{"compound": "alpha-aluminium oxide", "space_group": "R-3c", "system": "interstitial Fe atom, charge +2, no free-carrier scattering, 1e20 defects/cm³, averaged over directions", "method": "r²SCAN + T-matrix and Boltzmann transport", "remark": "this method missed its lab check on dopants that give free carriers; the defect's scattering is probably a little low", "lattice thermal conductivity at 200 K [W/(m K)]": 53.1, "lattice thermal conductivity at 400 K [W/(m K)]": 22.8, "lattice thermal conductivity at 600 K [W/(m K)]": 15.3}
{"compound": "3C-carborundum", "system": "Nb dopant on a C site, charge +1, Nb relaxed off the site, no free-carrier scattering, 1e20 defects/cm³", "method": "HSE06 (partly with r²SCAN force constants) + T-matrix and Boltzmann transport", "remark": "the same calculation in r2SCAN missed its lab check on dopants that give free carriers; the defect's scattering is probably a little low; may not be converged in the phonon mesh; from a small supercell, whose images affect the defect strongly", "lattice thermal conductivity at 200 K [W/(m K)]": 219, "lattice thermal conductivity at 400 K [W/(m K)]": 136, "lattice thermal conductivity at 600 K [W/(m K)]": 103}
{"compound": "aluminium nitride (AlN)", "system": "P dopant on an Al site, neutral, 1e20 defects/cm³, averaged over directions", "method": "r²SCAN + T-matrix and Boltzmann transport", "remark": "this method missed its lab check", "lattice thermal conductivity at 200 K [W/(m K)]": 207, "lattice thermal conductivity at 400 K [W/(m K)]": 110, "lattice thermal conductivity at 600 K [W/(m K)]": 78.6}
{"compound": "cubic diamond (carbon)", "system": "interstitial Cu atom, charge +1, no free-carrier scattering, 1e20 defects/cm³", "method": "r²SCAN + T-matrix and Boltzmann transport", "remark": "this method missed its lab check on dopants that give free carriers; may not be converged in the phonon mesh; rough, as a distortion around the defect is nearly unstable", "lattice thermal conductivity at 200 K [W/(m K)]": 272, "lattice thermal conductivity at 400 K [W/(m K)]": 298, "lattice thermal conductivity at 600 K [W/(m K)]": 296}